DFT results

Y6WO12 (11-20)/K2O (111) heterojunction by r2SCAN+rVV10 with HSE06 band edges → VBO (Y6WO12 − K2O) -1.68 eV, CBO (Y6WO12 − K2O) -0.48 eV
InxAl1−xSb (x = 0.875)–InxAl1−xSb (x = 0.6875) heterointerface on InSb(001) by HSE06+SOC → CBO (In0.6875Al0.3125Sb − In0.875Al0.125Sb) 0.181 eV, VBO (In0.875Al0.125Sb − In0.6875Al0.3125Sb) 0.033 eV, computed energy gap of In0.875Al0.125Sb 0.234 eV, computed energy gap of In0.6875Al0.3125Sb 0.448 eV